Formula & Symmetry & Theory & E$_{exf}$ per unit area [meV Å⁻²] \\
\hline
Ge$_7$Sb$_2$Se$_{10}$ & No. 8 & r2SCAN+rVV10 & 19.9 \\